Relaxed structures from a DFT study of Mn on Al's site at the Al core of the 30° Shockley partial in AlAs (F-43m)

They can include metastable forms and reference structures, such as a clean host or a free molecule. Learned potentials proposed many of the starting structures, and made any amorphous part.

The defect in the dipole's cell (Al287As288Mn, net moment 4 μB), relaxed in r2SCAN:
576
Lattice="21.4726 -19.6914 0.9582 20.3661 19.6914 -0.876 0 0 16.0645" pbc="T T T"
As 12.514 9.423 -0.382
Al 14.851 10.24 -0.257
Al 28.767 10.236 -0.312
As 17.218 6.141 -0.207
As 24.186 6.131 -0.174
Al 26.495 6.948 -0.23
Al 19.541 6.954 -0.173
As 19.513 9.41 -0.188
As 26.464 9.404 -0.233
Al 21.832 10.224 -0.182
As 14.873 12.698 -0.236
Al 17.203 13.515 -0.156
Al 24.147 13.499 -0.176
Al 24.255 3.674 -0.118
As 21.834 12.683 -0.147
As 17.271 15.974 -0.066
As 24.173 15.957 -0.1
Al 15.239 0.419 0.037
Al 22.071 0.398 0.03
Al 19.6 16.801 -0.043
As 12.994 -0.459 0.126
Al 26.907 -2.873 0.219
As 31.612 -3.624 0.309
Al 13.015 -2.922 0.28
Al 10.743 -6.307 0.466
Al 31.643 -6.075 0.451
As 10.779 -3.895 0.471
As 8.401 -7.014 0.594
Al 6.103 -2.9 0.711
Mn 33.998 -2.855 0.814
As 6.15 -0.427 0.851
Al 3.91 0.444 0.958
As 41.278 -0.425 1.066
Al 38.976 0.404 1.129
As 4.237 2.887 1.206
As 34.287 -0.365 1.265
Al 6.596 3.689 1.272
As 6.655 6.149 1.371
Al 34.578 3.766 1.474
As 34.591 6.212 1.513
Al 9.001 6.94 1.551
Al 11.349 10.283 1.6
As 11.44 2.821 1.663
As 32.25 3.068 1.668
As 13.707 6.141 1.705
Al 29.951 7.012 1.66
As 29.938 9.457 1.679
As 9.597 -0.613 1.756
Al 13.763 3.684 1.782
Al 27.713 3.69 1.827
As 20.707 6.133 1.842
As 27.661 6.148 1.774
Al 23.023 6.948 1.833
Al 16.04 6.957 1.787
As 16.023 9.414 1.762
As 22.992 9.405 1.822
Al 18.349 10.231 1.818
Al 25.305 10.219 1.783
As 25.299 12.675 1.815
As 18.458 2.861 1.89
As 25.417 2.857 1.896
Al 20.775 3.677 1.903
As 18.365 12.69 1.853
Al 20.686 13.509 1.872
Al 23.059 16.803 1.935
As 23.259 -0.423 2.04
As 30.144 -0.421 1.99
Al 25.565 0.4 2.007
As 20.743 15.97 1.957
As 16.305 -0.414 2.1
Al 11.787 0.407 2.053
Al 18.609 0.409 2.053
Al 32.292 0.694 2.106
As 18.763 -16.818 2.207
Al 21.076 -15.987 2.169
As 21.145 -13.526 2.247
Al 21.14 -6.148 2.249
As 21.078 -3.691 2.179
Al 16.438 -2.87 2.209
Al 23.395 -2.878 2.182
Al 16.535 -12.681 2.308
Al 23.467 -12.707 2.254
As 16.533 -10.227 2.333
As 23.491 -10.246 2.282
Al 18.847 -9.417 2.286
Al 25.819 -9.431 2.323
As 18.822 -6.961 2.268
As 25.811 -6.969 2.294
As 14.139 -3.705 2.308
As 28.093 -3.683 2.274
Al 30.438 -2.871 2.278
Al 14.181 -6.163 2.351
Al 28.142 -6.147 2.357
Al 9.564 -3.014 2.397
As 30.499 -10.275 2.463
Al 11.894 -9.447 2.466
As 11.88 -7 2.498
As 32.845 -6.931 2.492
Al 7.239 -6.205 2.614
Al 35.196 -6.132 2.728
As 7.255 -3.754 2.669
Al 7.5 0.417 2.737
As 35.285 -3.695 2.831
Al 37.599 -2.905 2.931
As 2.843 -0.423 2.975
Al 0.55 0.418 3.033
As 37.824 -0.435 3.124
Al 35.55 0.436 3.2
As 7.819 2.827 3.265
As 35.69 2.9 3.457
Al 33.436 7.004 3.542
Al 10.188 3.595 3.604
As 10.182 6.078 3.588
As 12.514 9.42 3.633
Al 31.107 3.847 3.685
As 31.102 6.272 3.671
Al 12.512 6.946 3.69
Al 28.777 10.248 3.702
As 14.944 2.858 3.83
As 28.867 2.874 3.835
As 17.212 6.132 3.81
As 24.19 6.135 3.84
Al 19.538 6.95 3.844
Al 26.498 6.961 3.786
As 19.516 9.408 3.827
As 26.47 9.417 3.782
Al 14.852 10.232 3.763
Al 21.836 10.227 3.835
As 14.874 12.69 3.786
Al 24.163 13.509 3.839
As 21.947 2.857 3.92
Al 17.276 3.676 3.88
Al 24.252 3.679 3.896
As 21.848 12.688 3.868
Al 17.204 13.509 3.866
As 24.22 15.974 3.914
Al 22.094 0.402 4.035
Al 28.975 0.406 3.983
As 17.285 15.969 3.973
Al 19.604 16.8 3.986
As 19.796 -0.42 4.053
As 26.688 -0.425 4.051
Al 15.084 0.411 4.075
As 22.224 -16.811 4.172
Al 17.629 -15.976 4.234
Al 24.553 -15.982 4.18
As 17.606 -3.695 4.213
As 24.57 -3.697 4.214
Al 19.913 -2.875 4.179
Al 26.893 -2.878 4.246
As 12.746 -0.426 4.19
As 17.677 -13.514 4.302
As 24.628 -13.522 4.266
Al 19.992 -12.698 4.263
Al 26.961 -12.706 4.328
As 20.003 -10.238 4.291
As 26.996 -10.242 4.344
Al 22.324 -9.424 4.286
As 15.353 -6.972 4.343
As 22.306 -6.965 4.266
Al 17.662 -6.151 4.278
Al 24.631 -6.155 4.288
Al 12.957 -2.881 4.301
As 13.069 -10.247 4.443
Al 15.376 -9.425 4.353
Al 29.333 -9.423 4.446
As 29.346 -6.947 4.391
As 31.715 -3.6 4.367
Al 10.688 -6.146 4.49
Al 31.683 -6.089 4.473
As 10.645 -3.656 4.501
As 8.394 -6.991 4.609
Al 6.175 -2.898 4.723
Al 34.107 -2.888 4.797
As 6.437 -0.432 4.817
Al 4.095 0.413 4.944
As 41.217 -0.425 5.098
Al 32.246 0.672 5.079
As 34.387 -0.436 5.199
Al 38.922 0.414 5.164
As 4.268 2.871 5.214
Al 6.615 3.679 5.271
As 6.664 6.143 5.376
Al 34.586 3.774 5.481
As 34.59 6.216 5.536
As 32.277 3.026 5.649
Al 9.006 6.939 5.56
Al 11.351 10.27 5.618
As 11.396 2.791 5.704
As 13.695 6.122 5.725
Al 29.943 7.024 5.697
As 29.934 9.465 5.701
Al 13.74 3.657 5.808
Al 27.697 3.697 5.833
As 27.654 6.154 5.79
Al 16.033 6.942 5.805
Al 23.025 6.946 5.849
As 16.023 9.401 5.778
As 22.992 9.402 5.838
Al 18.35 10.223 5.834
Al 25.305 10.214 5.801
As 25.295 12.669 5.836
As 18.464 2.859 5.903
As 25.404 2.859 5.912
Al 20.779 3.676 5.919
As 20.709 6.131 5.857
As 18.371 12.682 5.867
Al 20.692 13.506 5.885
Al 23.072 16.807 5.94
As 30.233 -0.386 5.98
Al 18.623 0.407 6.036
Al 25.527 0.403 6.041
As 20.759 15.967 5.97
As 16.325 -0.421 6.053
As 23.231 -0.426 6.067
As 18.753 -16.814 6.231
Al 21.071 -15.984 6.19
As 21.073 -3.693 6.203
Al 16.437 -2.876 6.208
Al 23.389 -2.88 6.203
As 21.141 -13.522 6.265
Al 16.536 -12.682 6.326
Al 23.464 -12.698 6.272
As 23.493 -10.238 6.297
Al 18.846 -9.418 6.305
Al 25.823 -9.424 6.341
As 18.82 -6.962 6.29
As 25.82 -6.961 6.31
Al 21.137 -6.15 6.269
As 14.139 -3.713 6.285
As 28.122 -3.671 6.281
Al 30.462 -2.834 6.311
Al 11.657 0.393 6.273
As 16.532 -10.228 6.356
As 11.881 -7.006 6.444
Al 14.184 -6.169 6.351
Al 28.153 -6.139 6.376
As 30.499 -10.275 6.477
Al 11.893 -9.452 6.451
As 32.841 -6.944 6.522
Al 7.235 -6.217 6.643
Al 9.537 -3.01 6.634
Al 35.186 -6.153 6.741
As 7.234 -3.771 6.723
As 35.227 -3.685 6.856
Al 37.582 -2.884 6.934
As 2.872 -0.416 6.921
Al 0.572 0.419 7.003
Al 7.368 0.442 6.96
As 37.741 -0.417 7.158
As 9.54 -0.604 7.257
Al 35.438 0.444 7.287
As 7.781 2.861 7.302
As 35.659 2.898 7.476
Al 10.166 3.613 7.634
As 10.174 6.091 7.607
Al 33.425 7.011 7.563
Al 31.108 3.764 7.688
As 31.11 6.213 7.673
Al 12.509 6.946 7.707
As 12.515 9.42 7.651
Al 28.767 10.237 7.724
As 14.967 2.859 7.843
As 28.845 2.885 7.839
As 17.221 6.135 7.824
Al 26.494 6.949 7.809
As 19.517 9.406 7.845
As 26.464 9.404 7.801
Al 14.853 10.231 7.772
As 14.878 12.694 7.793
As 21.943 2.854 7.941
Al 17.288 3.684 7.893
Al 24.252 3.675 7.92
As 24.184 6.131 7.86
Al 19.543 6.95 7.86
Al 21.836 10.222 7.852
As 21.839 12.68 7.886
Al 17.211 13.51 7.875
Al 24.15 13.497 7.857
As 24.179 15.956 7.934
As 26.718 -0.417 8.04
Al 29.01 0.438 7.953
As 17.278 15.971 7.967
Al 19.61 16.804 7.99
As 19.758 -0.417 8.078
Al 15.239 0.418 8.07
Al 22.067 0.399 8.062
As 22.232 -16.812 8.181
Al 24.562 -15.984 8.185
As 17.586 -3.69 8.231
As 24.581 -3.693 8.224
Al 19.896 -2.872 8.195
As 12.995 -0.46 8.158
Al 17.61 -15.987 8.255
As 17.67 -13.524 8.321
As 24.631 -13.524 8.273
Al 19.986 -12.704 8.282
Al 26.966 -12.717 8.338
As 20.004 -10.243 8.308
Al 22.325 -9.426 8.304
As 22.31 -6.967 8.281
Al 24.635 -6.152 8.303
Al 17.649 -6.148 8.296
Al 13.015 -2.922 8.313
Al 26.908 -2.87 8.256
As 26.997 -10.25 8.358
Al 15.363 -9.422 8.371
As 15.336 -6.965 8.362
As 29.342 -6.953 8.411
As 31.691 -3.602 8.4
As 13.047 -10.226 8.461
Al 29.332 -9.429 8.463
Al 10.743 -6.307 8.499
Al 31.675 -6.09 8.5
As 10.779 -3.895 8.503
As 8.401 -7.013 8.628
Al 6.107 -2.9 8.745
Al 34.05 -2.825 8.853
As 6.151 -0.427 8.883
Al 3.911 0.444 8.991
As 41.265 -0.421 9.092
Al 38.959 0.408 9.156
As 4.238 2.887 9.24
As 34.205 -0.377 9.251
Al 6.597 3.688 9.304
As 6.654 6.148 9.404
Al 34.543 3.752 9.516
As 34.584 6.201 9.548
Al 9.001 6.938 9.584
Al 11.349 10.267 9.637
As 11.441 2.82 9.695
As 32.236 3.015 9.675
As 13.707 6.139 9.738
Al 29.953 7.006 9.699
As 29.938 9.452 9.712
As 9.598 -0.614 9.79
Al 13.764 3.681 9.814
As 27.661 6.143 9.808
Al 16.041 6.95 9.817
As 16.027 9.406 9.788
Al 18.352 10.228 9.849
Al 25.306 10.218 9.819
As 25.3 12.674 9.849
As 18.459 2.86 9.925
As 25.418 2.856 9.93
Al 20.777 3.675 9.939
Al 27.718 3.683 9.873
As 20.708 6.131 9.877
Al 23.024 6.947 9.869
As 22.993 9.403 9.857
As 18.368 12.687 9.883
Al 20.689 13.508 9.903
As 30.08 -0.436 9.968
Al 25.556 0.4 10.046
As 20.748 15.969 9.987
Al 23.063 16.803 9.966
As 16.307 -0.414 10.134
As 23.252 -0.424 10.073
Al 11.787 0.406 10.086
Al 18.611 0.408 10.088
As 18.756 -16.82 10.241
Al 21.072 -15.989 10.202
As 21.072 -3.694 10.209
Al 16.437 -2.871 10.242
Al 23.388 -2.879 10.21
As 21.142 -13.528 10.279
Al 16.527 -12.689 10.343
Al 23.465 -12.709 10.287
As 23.489 -10.248 10.313
Al 18.844 -9.422 10.318
As 18.819 -6.965 10.299
As 25.809 -6.973 10.325
Al 21.136 -6.151 10.28
As 14.139 -3.705 10.341
As 28.094 -3.693 10.3
Al 30.423 -2.845 10.343
Al 32.213 0.661 10.343
As 16.529 -10.234 10.365
Al 25.818 -9.433 10.356
Al 14.18 -6.164 10.384
Al 28.14 -6.152 10.396
Al 9.566 -3.014 10.43
As 30.497 -10.277 10.497
Al 11.892 -9.448 10.5
As 11.879 -7 10.53
As 32.841 -6.947 10.54
Al 7.24 -6.206 10.648
As 7.257 -3.755 10.703
Al 35.188 -6.161 10.752
As 35.238 -3.699 10.833
Al 7.5 0.416 10.77
Al 37.593 -2.893 10.943
As 2.837 -0.423 11.004
As 37.812 -0.434 11.147
Al 0.542 0.417 11.062
Al 35.509 0.367 11.255
As 7.819 2.825 11.297
As 35.663 2.854 11.479
Al 10.188 3.594 11.636
As 10.181 6.075 11.621
Al 33.431 7 11.576
Al 31.143 3.817 11.721
As 31.103 6.252 11.701
Al 12.511 6.942 11.723
As 12.513 9.414 11.668
Al 28.779 10.245 11.735
As 17.212 6.133 11.843
Al 26.502 6.957 11.821
As 26.472 9.414 11.816
Al 14.852 10.223 11.784
As 14.877 12.677 11.801
As 14.943 2.858 11.863
As 28.887 2.855 11.865
Al 17.276 3.676 11.914
Al 24.258 3.675 11.933
As 24.193 6.133 11.875
Al 19.537 6.95 11.877
As 19.515 9.408 11.861
Al 21.835 10.227 11.868
As 21.847 12.688 11.901
Al 17.202 13.509 11.892
Al 24.162 13.509 11.872
As 24.22 15.974 11.947
Al 28.992 0.377 12.016
As 21.95 2.855 11.956
As 17.27 15.969 11.988
Al 19.593 16.799 12.006
As 19.8 -0.42 12.089
As 26.688 -0.427 12.083
Al 15.085 0.411 12.108
Al 22.1 0.401 12.074
As 22.221 -16.813 12.203
Al 24.551 -15.984 12.212
As 17.606 -3.696 12.245
As 24.557 -3.702 12.237
Al 19.913 -2.875 12.211
As 12.747 -0.427 12.223
Al 17.6 -15.997 12.265
As 17.667 -13.531 12.334
As 24.626 -13.524 12.297
Al 19.982 -12.708 12.295
As 19.998 -10.246 12.323
Al 22.319 -9.43 12.318
As 22.3 -6.971 12.296
Al 17.662 -6.152 12.31
Al 24.625 -6.16 12.319
Al 12.957 -2.881 12.334
Al 26.876 -2.878 12.267
Al 26.96 -12.709 12.361
As 26.994 -10.244 12.376
Al 15.375 -9.427 12.386
As 15.353 -6.973 12.375
As 29.344 -6.95 12.426
As 31.703 -3.59 12.41
As 13.068 -10.25 12.475
Al 29.331 -9.425 12.481
Al 10.688 -6.146 12.523
Al 31.677 -6.079 12.518
As 10.646 -3.656 12.535
As 8.395 -6.994 12.643
Al 6.174 -2.898 12.756
As 6.434 -0.432 12.849
Al 34.103 -2.878 12.868
Al 32.287 0.648 12.942
Al 4.09 0.412 12.975
As 41.211 -0.426 13.125
Al 38.912 0.405 13.202
As 4.266 2.869 13.245
As 34.425 -0.455 13.303
Al 6.613 3.677 13.303
As 6.662 6.14 13.408
Al 34.57 3.76 13.509
As 34.593 6.208 13.563
Al 9.004 6.937 13.592
Al 11.346 10.273 13.65
As 11.396 2.791 13.737
As 32.285 2.988 13.698
Al 29.95 7.016 13.723
As 29.937 9.459 13.732
Al 13.74 3.658 13.841
As 13.695 6.122 13.759
As 27.661 6.145 13.822
Al 16.031 6.947 13.836
As 16.018 9.406 13.809
Al 25.304 10.214 13.833
As 18.464 2.861 13.937
As 25.417 2.855 13.946
Al 27.717 3.684 13.857
As 20.709 6.132 13.89
Al 23.025 6.946 13.881
As 22.991 9.403 13.871
Al 18.346 10.227 13.865
As 18.365 12.686 13.898
As 25.294 12.669 13.869
Al 20.686 13.508 13.916
As 30.275 -0.381 14.009
Al 20.78 3.677 13.951
As 20.748 15.969 13.996
Al 23.064 16.807 13.97
As 16.326 -0.421 14.086
As 23.246 -0.425 14.107
Al 18.624 0.408 14.07
Al 25.548 0.398 14.082
Al 21.063 -15.988 14.219
As 21.074 -3.693 14.234
Al 16.439 -2.876 14.241
Al 23.391 -2.88 14.234
As 18.745 -16.82 14.258
As 21.137 -13.527 14.296
Al 23.46 -12.703 14.303
As 23.487 -10.243 14.329
Al 18.846 -9.419 14.337
As 18.82 -6.962 14.322
As 25.81 -6.968 14.34
Al 21.137 -6.15 14.301
As 14.141 -3.713 14.318
As 28.083 -3.68 14.293
Al 30.41 -2.831 14.343
Al 11.656 0.393 14.304
Al 16.534 -12.685 14.357
As 16.532 -10.23 14.387
Al 25.816 -9.429 14.373
Al 14.185 -6.169 14.383
Al 28.141 -6.143 14.407
As 30.496 -10.28 14.51
Al 11.893 -9.452 14.482
As 11.882 -7.006 14.476
As 32.839 -6.946 14.555
Al 7.234 -6.218 14.675
Al 9.536 -3.01 14.667
Al 35.194 -6.158 14.756
As 7.232 -3.771 14.756
As 35.238 -3.734 14.852
Al 37.554 -2.903 14.958
As 2.869 -0.416 14.952
Al 0.568 0.416 15.034
Al 7.366 0.442 14.992
As 37.765 -0.432 15.208
As 9.539 -0.604 15.288
Al 35.475 0.445 15.343
As 7.78 2.861 15.334
As 35.674 2.907 15.499
As 10.174 6.09 15.639
Al 33.431 7.012 15.587
Al 10.165 3.614 15.667
Al 31.123 3.765 15.7
As 31.116 6.214 15.708
Al 12.508 6.95 15.739
As 14.966 2.86 15.875
As 28.862 2.884 15.876
Al 17.286 3.688 15.925
Al 29.065 0.437 15.976
As 21.945 2.854 15.972
As 19.761 -0.417 16.111
As 26.759 -0.416 16.086
As 22.228 -16.814 16.21
Al 24.558 -15.987 16.216
Al 19.9 -2.872 16.228
Al 17.617 -15.98 16.286
As 24.627 -13.529 16.304
Al 19.989 -12.7 16.314
As 20.006 -10.24 16.34
Al 22.326 -9.424 16.336
As 22.31 -6.965 16.314
Al 24.635 -6.151 16.335
Al 17.651 -6.147 16.328
As 17.589 -3.689 16.263
As 24.58 -3.691 16.258
As 17.675 -13.518 16.352
Al 26.962 -12.723 16.37
As 26.988 -10.259 16.39
Al 15.365 -9.42 16.402
As 15.338 -6.964 16.394
As 29.325 -6.973 16.438
As 13.049 -10.226 16.492
Al 29.321 -9.439 16.494
